Calculated properties

[r2SCAN+rVV10] dehydrated amorphous SiO2 with strained, exposed Si sites and 1.4 free OH/nm², surface O atom (bonded to Si, and to Ga of the adsorbate; 0.8 Å below the adsorbate-free surface's top heavy atom) beside reacted GaEt3 (split into C4H10Ga (on O) and C2H5 (on Si)), coverage 0.69 per nm² (remark: one small patch, and a learned potential made the glass; the surface is metastable, as it has a lower form; other products may be lower): bond distance R(O–Si) = 1.59 angstrom, substrate–adsorbate bond distance d(O–Ga) = 1.83 angstrom